Calculated properties

| Formula | System | Method | Remark | Result |
|---|---|---|---|---|
| CH₃OH adsorbate on the aluminum-terminated (001) face of θ-CuAl₂ | - | rev-vdW-DF2 | - | nearest surface Al distance from adsorbate O 2.00 Å; internal C-H bond length of the adsorbate 1.10 Å; internal C-O bond length of the adsorbate 1.46 Å; internal O-H bond length of the adsorbate 1.00 Å |
| H₂O* on Al/Ni-terminated NiAl(110) precovered with 10.7 O*/nm² | cell cross-section 0.94 nm^2 | rev-vdW-DF2 | the surface itself rearranges | nearest surface Al distance from adsorbate O 1.96 Å; internal O-H bond length of the adsorbate 0.98 Å |
| atomic O adsorbed on bare Al(111) | coverage 0.91 per nm² | RPBE | - | minimum O-Al distance between adsorbate O and surface Al 1.87 Å |
| CO₂ adsorbed on the Al/Co termination of CoAl(110) | - | rev-vdW-DF2 | - | nearest surface Al distance from adsorbate O 1.91 Å; nearest surface Co distance from adsorbate O 2.22 Å; nearest surface Co distance from adsorbate C 1.88 Å; nearest surface Al distance from adsorbate C 2.28 Å; longest intra-adsorbate O-C bond length 1.34 Å |